Simulation summary

Sc3MgCd4 (I4/mmm) by r2SCAN → density 5.92 g/cm³, energy above competing phases -1 meV/atom, cohesive energy 2.56 eV/atom, states at Fermi level 0.43 per eV per atom
ScHf4N (C2/c) by r2SCAN → density 11.03 g/cm³, energy above competing phases 56 meV/atom, cohesive energy 6.43 eV/atom, states at Fermi level 0.74 per eV per atom